DFT results

1. chalcopyrite AgAlS2 in I-42d: DFT-r2SCAN r2SCAN-BTE phonon thermal conductivity at room temperature, maximised over all directions 1.20 W/mK
2. trigonal In4Sb2S9 in P-3c1: Boltzmann equation in r2SCAN relative coherence contribution to the lattice thermal conductivity at room temperature (BTE, r2SCAN) 46.60 %, highest-to-lowest directional ratio of lattice thermal conductivity κl at room temperature obtained by solving the BTE with r2SCAN force constants 1.28, minimum principal component of κph(300 K) from the BTE at the r²SCAN level 1.06 W/mK, average phonon linewidth-to-frequency ratio at room temperature from the Boltzmann transport equation with r2SCAN 7.37 %, directionally averaged lattice thermal conductivity κL at room temperature from the r2SCAN phonon BTE 1.16 W/mK
3. monoclinic Ca3Nd2Ge4 in P2_1/c: DFT-r2SCAN atomic volume 25.8 Å^3/atom
4. NaScO2 in R-3m: Meep, on r2SCAN with the gap of HSE06 wire-grid polarizer extinction ratio at 193 nm 17.5 dB, wire-grid transmittance T at λ = 193 nm 35 %
5. chalcopyrite NaPN2 in I-42d: DFT-r2SCAN G 93 GPa, tensile modulus 229 GPa
6. Hg8In in C2/m: DFT-r2SCAN ratio of the two largest principal plasma energies (smaller/larger) 0.99, solar absorption efficiency of a flat surface 30 %, plasmonic FOM (−Re ε/Im ε) at 1550 nm 3.29, R at 1550 nm 93 %, reflectance difference between polarizations at 1550 nm 4 points
7. tetragonal ZrTiN in I4_1md: DFT-r2SCAN G 96.5 GPa, tensile modulus 244 GPa
8. monoclinic Cr2Ta2O11 in P2_1/m: Meep, on r2SCAN+U with the gap of HSE06 wire-grid polarizer extinction ratio at 193 nm 29.1 dB, wire-grid transmittance T at λ = 193 nm 29 %